Computed values

With r²SCAN+rVV10, we obtain for the band of the symmetric N-H stretch of NH2 bonded to Hf (2 modes per cell) at the reacting site before the step N-H* + N-Hf(NH2)3* → (N)2Hf(NH2)2* + NH3 (earlier: HfCl4 binds at N-H and loses Cl as HCl, then NH3 replaces the grafted group's Cl with NH2, releasing HCl (three times)) on AlN(10-10), with one NH2 on each top Al and one H on each top N (0.9 nm² cell) a mean bond length ⟨r⟩ of the stretching bonds of 1.013 angstrom and a Cartesian force constant of the bonded pair projected onto the bond axis of 41.4 eV/Å².